When orthorhombic cesium potassium plutonium oxide Cs2KPuO5 (Immm) is calculated with r2SCAN, the separation of the two highest valence bands in the VBM spin channel is 0.06 eV.

We ran r2SCAN+U+rVV10 on hexagonal cesium iron chloride Cs3Fe2Cl9 (P63/mmc) and found that its separation of the two highest valence bands in the VBM spin channel is 0.00 eV.

When Cs3Cd2MnBr9 (P-3m1) is calculated with r2SCAN+U+rVV10, the separation of the two highest valence bands in the VBM spin channel is 0.18 eV.

When Ba2YFeO5 (P21/c) is calculated with r2SCAN+U, the separation of the two highest valence bands in the VBM spin channel is 0.00 eV.

We ran r2SCAN on triclinic BaAg(SeO4)2 (P-1) and found that its separation of the two highest valence bands in the VBM spin channel is 0.16 eV.

When rhombohedral potassium lanthanum uranium sulfide K4La3US8 (R-3m) is calculated with r2SCAN+rVV10, the separation of the two highest valence bands in the VBM spin channel is 0.00 eV.

We ran r2SCAN on NaAgCuF6 (P42nm) and found that its separation of the two highest valence bands in the VBM spin channel is 0.26 eV.

When triclinic Cu2Mg(PO4)2 (P1) is calculated with r2SCAN, the separation of the two highest valence bands in the VBM spin channel is 0.23 eV.

We ran r2SCAN+rVV10 on rhombohedral cesium platinum arsenide Cs4PtAs2 (R-3m) and found that its separation of the two highest valence bands in the VBM spin channel is 0.02 eV.

We ran r2SCAN+U on rhombohedral zinc manganese oxide ZnMn4O8 (R-3m) and found that its separation of the two highest valence bands in the VBM spin channel is 0.63 eV.

When trigonal CdGeIrO6 (P-31c) is calculated with r2SCAN, the separation of the two highest valence bands in the VBM spin channel is 0.00 eV.

We ran r2SCAN on rhombohedral rubidium lithium copper fluoride Rb2LiCu3F12 (R-3m) and found that its separation of the two highest valence bands in the VBM spin channel is 0.01 eV.

When triclinic MgMn4Si8O22 (P1) is calculated with r2SCAN+U, the separation of the two highest valence bands in the VBM spin channel is 0.40 eV.

We ran r2SCAN+U on trigonal nickel cobalt tin fluoride NiCoSnF6 (P312) and found that its separation of the two highest valence bands in the VBM spin channel is 0.39 eV.

We ran r2SCAN+U on trirutile-type nickel tantalate and found that its separation of the two highest valence bands in the VBM spin channel is 0.07 eV.

When tetragonal barium copper vanadium oxide BaCu2V2O8 (I-42d) is calculated with r2SCAN, the separation of the two highest valence bands in the VBM spin channel is 0.00 eV.

When monoclinic magnesium manganese tantalum oxide Mg2MnTaO6 (P21/m) is calculated with r2SCAN+U, the separation of the two highest valence bands in the VBM spin channel is 0.22 eV.

We ran r2SCAN+U on orthorhombic K2Zn4Mn2Si4O15 (Imm2) and found that its separation of the two highest valence bands in the VBM spin channel is 0.00 eV.

When RbCmS2 (P63/mmc) is calculated with r2SCAN+rVV10, the separation of the two highest valence bands in the VBM spin channel is 0.00 eV.

When cubic rubidium lithium uranium chloride Rb2LiUCl6 (Fm-3m) is calculated with r2SCAN+U, the separation of the two highest valence bands in the VBM spin channel is 0.00 eV.

When rhombohedral thallium scandium plutonium sulfide Tl4ScPu3S8 (R-3m) is calculated with r2SCAN+rVV10, the separation of the two highest valence bands in the VBM spin channel is 0.00 eV.

We ran r2SCAN+U on orthorhombic MgV2O2(BO3) (Pbam) and found that its separation of the two highest valence bands in the VBM spin channel is 0.00 eV.

We ran r2SCAN+U on Sr2YMoO6 (C2/m) and found that its separation of the two highest valence bands in the VBM spin channel is 1.64 eV.

When SrFeO3 (P21/m) is calculated with r2SCAN+U, the separation of the two highest valence bands in the VBM spin channel is 0.03 eV.

When orthorhombic yttrium copper oxide Y2Cu2O5 (Pnma) is calculated with r2SCAN, the separation of the two highest valence bands in the VBM spin channel is 0.00 eV.

We ran r2SCAN+U+rVV10 on trigonal thallium manganese tin chloride Tl3Mn2SnCl9 (P-3m1) and found that its separation of the two highest valence bands in the VBM spin channel is 1.08 eV.

We ran r2SCAN+U on GdMnGe2O7 (Cmme) and found that its separation of the two highest valence bands in the VBM spin channel is 0.14 eV.

When hexagonal dysprosium iron gallium selenide Dy3FeGaSe7 (P63) is calculated with r2SCAN, the separation of the two highest valence bands in the VBM spin channel is 0.54 eV.

We ran r2SCAN+U+rVV10 on rhombohedral manganese indium chloride MnIn6Cl8 (R-3) and found that its separation of the two highest valence bands in the VBM spin channel is 0.00 eV.

When monoclinic thallium cerium samarium sulfide Tl2CeSmS4 (P2/m) is calculated with r2SCAN+rVV10, the separation of the two highest valence bands in the VBM spin channel is 0.97 eV and the energy separation between the spin-up and spin-down valence-band maxima is 0.99 eV.

We ran r2SCAN+rVV10 on triclinic lanthanum cobalt bromide La6CoBr10 (P-1) and found that its separation of the two highest valence bands in the VBM spin channel is 0.20 eV.

We ran r2SCAN+rVV10 on C12H10Mn2N4O10 (P21/c) and found that its separation of the two highest valence bands in the VBM spin channel is 0.00 eV.